Computed values

crystal, space group, system, functional, remark, result
"aqueous conversion of [Ni(C3H6NO3)(H2O)4]⁺ (octahedral, triplet, ligand bound by 1 amine N and 1 carboxyl O, protonated at alcohol O) to [Ni(C3H6NO3)(H2O)3]⁺ (octahedral, triplet, ligand bound by 1 alcohol OH, 1 amine N and 1 carboxyl O, protonated at coordinated alcohol O)", -, "balanced by liquid water; ligand, in any protonation state: L-serinate", r2SCAN-D4/SMD//B3LYP-D4 with no outer waters, not checked against measurements, ΔG⦵ at 25 °C 0.4 kJ mol⁻¹
"uncovered Ru(0001) compared with a SiOCH surrogate, methylated amorphous SiO2 carrying 2.8 Si-bound CH3 and 1.4 OH per nm²", -, "initial uptake of bis(2,4-dimethylpentadienyl)ruthenium after the inhibitor (dimethylamino)trimethylsilane (100 Pa; a full layer wherever it stays), under 10 Pa of precursor", transition-state theory on rev-vdW-DF2//r2SCAN+rVV10 (no better than guessing on published processes), "this method missed its lab check on sticking probabilities; first steps on ideal surfaces, not a film's selectivity; one patch of a glass that a learned potential made; the slab may have a lower form; this approach missed its lab check on selectivity; uptake on Ru(0001) may be too high", log10 of the Ru(0001)/SiOCH uptake rate ratio at 150 °C 2.3; log10 of the Ru(0001)/SiOCH uptake rate ratio at 250 °C 1.5; log10 of the Ru(0001)/SiOCH uptake rate ratio at 350 °C 1.0
F/Mo(100) with 30.3 F atoms nm⁻² adsorbed on the originally clean surface, -, "reaction 1/2 F2(g) → F(surface), 0.79 nm² supercell", r2SCAN+rVV10, "this method missed its lab check; a rebuilt layer, which a real surface needn't reach; its electronic state is in doubt; r2SCAN+rVV10's magnetism here may be an artefact", mean energy change of the reaction on going from zero to this coverage -3.76 eV; interval-averaged reaction energy (coverage from 20.2/nm² to the current coverage) -3.37 eV
bare Cu(111), -, "tricarbonyl(trimethylenemethane)ruthenium adsorbed on a full inhibitor layer of hexanethiol (bound by HexSH → C6H13S* + ½ H2; 6.1 per nm²), less one molecule per cell,, 1.48 nm² cell, gas at 10 Pa", transition-state theory on rev-vdW-DF2//r2SCAN+rVV10, not checked against measurements; with estimated vibrations, "log10(θ) at adsorption-desorption equilibrium for the intact molecule, 250 °C, reactions ignored -9.7"
α-Al2O3, R-3c, "Cl_O-H_i, charge +2, C1 symmetry, local vibrational mode: the highest of 3, mainly a stretch of O-H", DFT-r2SCAN, "rough, as the stretch pulls hard on its neighbours", Δω_harm (H→D at the defect) -899.2 cm-1; ratio of harmonic wavenumbers before and after replacing the H atom in the defect with deuterium 1.373; Δω_harm (¹⁶O → ¹⁸O at an O site 0.99 Å from the defect H) -10.6 cm-1
amorphous In-Ga-Zn oxide (In:Ga:Zn = 4:2:3), -, "In atom (with a share of the trapped electrons; neighbours O at 2.09, 2.19, 2.26 and 2.32 Å; nearest metal Ga at 2.65 Å; 1.73 Å from the defect) at an O vacancy (charge 0; the missing O was bonded to 1 In and 2 Ga; nearest metals Ga at 1.5 Å, In at 1.7 Å, Ga at 2.9 Å, In at 3.0 Å and Zn at 3.2 Å)", HSE06 ΔSCF on r2SCAN geometries, not checked against measurements; a learned potential made the glass, In 3d core-level binding energy shift relative to the In average in the defect-free film -0.43 eV
amorphous Ga-Zn oxide (Ga:Zn = 2:1), -, "O atom (bonded to 2 Ga and 2 Zn; to 2 Ga and 1 Zn without the defect; 2.82 Å from the defect) at an O vacancy (charge +2; the missing O was bonded to 2 Ga and 2 Zn; nearest metals Ga at 1.8 Å, Zn at 2.3 Å, Zn at 2.6 Å, Ga at 2.6 Å and Zn at 3.0 Å)", DFT-r2SCAN, "not checked against measurements; a learned potential made the glass; includes a lasting rearrangement of the glass; without the cell's charged background, about 0.2 eV higher per unit of positive charge; with the core hole its sign may differ", initial-state O 1s core-level shift (CLS) from the mean O binding energy in the defect-free film 1.29 eV; initial-state O 1s core-level shift (CLS) from the same atom's binding energy in the pristine structure 1.13 eV
"In-Ga-Zn oxide (amorphous, 1:3:2 metal atomic ratio)", -, "O atom (bonded to 2 Ga and 1 Zn; 3.58 Å from the defect) at interstitial H (charge +1; as a hydroxyl; nearest metals Ga at 2.4 Å, Ga at 2.5 Å, Ga at 2.5 Å, Ga at 2.7 Å and In at 3.2 Å)", LAK on r2SCAN geometries, such values missed their lab check; a learned potential made the glass, ¹⁷O NMR quadrupolar coupling parameter C_Q 4.99 MHz
In2O3 in the amorphous state, -, "O atom (bonded to 4 In; 3.00 Å from the defect) at interstitial H (charge +1; as a hydroxyl; nearest metals In at 2.4 Å, In at 2.4 Å, In at 2.8 Å, In at 2.9 Å and In at 3.3 Å)", LAK on r2SCAN geometries, such values missed their lab check; a learned potential made the glass, ¹⁷O NMR quadrupolar coupling parameter C_Q 2.66 MHz
"In-Ga-Zn oxide (amorphous, 3:1:1 metal atomic ratio)", -, "O vacancy holding one H (charge 0; as H on metal; the missing O was bonded to 3 In and 1 Ga; nearest metals Ga at 1.6 Å, In at 2.3 Å, In at 2.5 Å, In at 3.6 Å and Ga at 3.8 Å)", LAK on r2SCAN geometries, not checked against measurements; a learned potential made the glass; it may ionize in a larger cell; this form is never the stable one in HSE06, "In, Ga and H hyperfine-induced ESR width (SD of the full spectrum about its centre) 148.1 mT; standard deviation of the full EPR spectrum due to In, Ga and H hyperfine splittings excluding the largest-contributing nucleus 28.0 mT; fractional spin participation ratio in a supercell of approximately 170 atoms 0.029"
InGaZnO4 in the amorphous state, -, "O atom (bonded to 1 In, 1 Ga and 2 Zn; 3.91 Å from the defect) at interstitial H (charge +1; as a hydroxyl; nearest metals Zn at 2.2 Å, Zn at 2.4 Å, Zn at 2.7 Å, In at 2.7 Å and In at 2.9 Å)", DFT-r2SCAN, "not checked against measurements; a learned potential made the glass; without the cell's charged background, about 0.2 eV higher per unit of positive charge; with the core hole its sign may differ", initial-state O 1s core-level shift (CLS) from the mean O binding energy in the defect-free film 0.28 eV; initial-state O 1s core-level shift (CLS) from the same atom's binding energy in the pristine structure 0.02 eV
low quartz (SiO2), -, "H_i center, 0 charge state, S = 1/2, symmetry close to C2", DD-PBE0 on HSE06 geometries, this charge is never the stable one, total spin population on the H atoms 0.84 electrons; total spin population on the O atoms 0.16 electrons; total spin population on the Si atoms 0.00 electrons
near-surface C out-diffusion in C54-TiSi2(111) (Si-terminated), -, "axes a < b < c, 1.5 C atoms/nm², from its most stable site 2.15 to 4.3 Å deep to that up to 2.15 Å deep", BEEF-vdW + harmonic transition-state theory on rescaled rev-vdW-DF2 geometries and vibrations, not checked against measurements; the clean surface is partly reconstructed, log₁₀ rate constant (s⁻¹) at 200 °C 7.8; log₁₀ rate constant (s⁻¹) at 300 °C 8.7; log₁₀ rate constant (s⁻¹) at 400 °C 9.3
"Ca–Te pair (neutral atoms, isolated)", -, "CM-frame energies, classical scattering off the repulsive wall of the lowest electronic state found", scalar-relativistic PBE0, not checked against measurements, elastic momentum-transfer cross section Qm at 100 eV 4.94 Å²; elastic momentum-transfer cross section Qm at 300 eV 2.91 Å²; elastic momentum-transfer cross section Qm at 1000 eV 1.45 Å²; elastic momentum-transfer cross section Qm at 3000 eV 0.722 Å²
the gas-phase dissociative electron attachment e⁻ + WF2(OH) → WF2 + OH⁻, -, -, B2GP-PLYP-D3(BJ)//ωB97X-D3(BJ), not checked against measurements; a ground state's spin is unsure, thermochemical threshold at 0 K 2.58 eV
polar orthorhombic (Pca21) HfO2 with Ti on 6.25% of the cation sites, -, "(111) film at +3% biaxial strain, one quasi-random Hf30Ti2O64 cell, uniform polarization reversal through the tetragonal structure", HSE06 on r2SCAN+rVV10 geometries, not checked against measurements, polarisation switching barrier 47.7 meV per formula unit
a-InGaO (In:Ga = 1:1), -, "Ga atom (bonded to 5 O; 3.79 Å from the defect) at an O vacancy (charge 0; the missing O was bonded to 1 In and 2 Ga; nearest metals Ga at 1.6 Å, In at 1.6 Å, Ga at 2.7 Å, Ga at 3.0 Å and In at 3.2 Å)", LAK on r2SCAN geometries, such values missed their lab check; a learned potential made the glass, ⁷¹Ga quadrupole coupling constant (C_Q) -14.2 MHz
Ge, -, "B_Ge-F_i, ground-state configuration in each charge state", DFT-HSE06, the pair may not be bound; a charge isn't stable at this strain, "ΔEf (q = -2, EF = E_VBM) at a hydrostatic volume change ΔV/V0 = +1.5% 94 meV; strain-induced change in formation energy of the defect in charge state -2 with the Fermi level at the valence band maximum, most favourable orientation, (001) biaxial strain of +2% -209 meV; ΔE_form (+1% strain, uniaxial stress ∥ [110], q = -2, EF at VBM, most stable orientation) -54 meV"
cadmoselite (CdSe), -, Mg_i center, r2SCAN+rVV10, -, minimum Mg–Se interatomic distance in charge state +2 2.74 Å
"In-Ga-Zn oxide (amorphous, 1:1:4 metal atomic ratio)", -, "Zn atom (bonded to 4 O; 3.61 Å from the defect) at interstitial H (charge -1; as H on metal; nearest metals Zn at 1.7 Å, In at 2.0 Å, Zn at 2.4 Å, Zn at 3.1 Å and Ga at 3.3 Å)", HSE06 on r2SCAN geometries, "such values missed their lab check; a learned potential made the glass; usually not the lowest form at this charge; the sign means little, as η is near 1", ⁶⁷Zn NQCC (C_Q) 20.1 MHz
P at the coincidence interface of Mo(110) with Al-terminated α-Al2O3(0001), -, "one solute atom per 0.77 nm², matched at 11:4 surface cells, rotated by 7.1°, Al2O3 strained by 2.4% and -3.9%", DFT-PBEsol, "not checked against measurements; an idealized interface, with no sites tried inside the Al2O3; the cell's two interfaces act on each other across the thin layer", "segregation energy at the most stable site, relative to a substitutional site in bulk Mo (negative = favorable segregation) -1.36 eV"
an isolated pair of neutral Br and Zr atoms, -, "lowest electronic state found, relative to the separate atoms", scalar-relativistic MP2, not checked against measurements, interaction potential at an internuclear distance of 1.5 Å 21.51 eV; interaction potential at an internuclear distance of 1.6 Å 12.67 eV; interaction potential at an internuclear distance of 1.8 Å 2.679 eV
"1.85 at.% As-substituted Si (Fd-3m, impurity density 9.2×10²⁰ cm⁻³)", -, "neutral dopants arranged periodically, fixed undoped r2SCAN cell, without spin-orbit interaction", LAK on r2SCAN geometries, the same calculation in HSE06 missed its lab check, electron optical effective mass 0.389 m_0; unscreened plasma frequency 1.80 eV
"AlEt3 adsorbed on bare Si0.5Ge0.5(100), with buckled dimers (p(2×2))", -, "not dissociated, surface concentration 0.82E14 cm-2", HSE06-D3//r2SCAN+rVV10, "the same calculation in r2SCAN+rVV10 missed its lab check; one random arrangement of the alloy; counts from the monomer, though the vapour can be largely dimers; at best metastable, as a reacted form is lower in r2SCAN+rVV10", ΔE_ads (negative means binding) -1.47 eV